| compound | space group | system | method | result |
|---|---|---|---|---|
| rutile stannic oxide | P4_2/mnm | Tc_{Sn}, charge +2, spin 1/2, about D2h symmetry | PBEsol on HSE06 geometries | total spin-up minus spin-down population of the O atoms 0.21 electrons; total spin-up minus spin-down population of the Sn atoms 0.07 electrons; total spin-up minus spin-down population of the Tc atoms 0.72 electrons |
| cubic yttrium(III) oxide | - | Zr_{Y}-Zr_{Y}, charge -1, spin 1/2, on the Y site with 6 O at a mean 2.28 Å and the Y site with 6 O at a mean 2.28 Å, about C1 symmetry | DD-PBE0 on HSE06 geometries | total spin-up minus spin-down population of the O atoms 0.35 electrons; total spin-up minus spin-down population of the Y atoms 0.19 electrons; total spin-up minus spin-down population of the Zr atoms 0.46 electrons |
| m-zirconium oxide | - | Os_{Zr}, charge -1, spin 1/2, about C1 symmetry | DD-PBE0 on HSE06 geometries | total spin-up minus spin-down population of the O atoms 0.17 electrons; total spin-up minus spin-down population of the Os atoms 0.81 electrons; total spin-up minus spin-down population of the Zr atoms 0.01 electrons |